Simulation summary

1. KO$_{3}$Br in R3m, rhombohedral, (11$\bar{2}$0) surface plane, 8.9 Å thick film: HSE calculated band gap E$_{g}$ 5.79 eV